Calculated properties

DFT (PBEsol) predicts that interstitial B at the coincidence interface of Si-terminated CoSi2(111) with bcc Ta(110) (areal solute density 1/1.22 nm⁻², commensurate 5:8 surface cells, θ = 24.7°, ε(Ta) = 0.5%, -1.5%) (remark: not checked against measurements; an idealized interface, with no sites tried inside the Ta; it's nearly two separate defects in one place) has a segregation energy from its most stable form, which pushes one Co off its site into an interstice, in bulk CoSi2 (negative if bound) (most stable site) of -0.83 eV.